When the (10-10) surface of CdCo2F6 (P-31m) (4.5 Å film) is calculated with hybrid DFT (HSE06), the EA is 3.09 eV.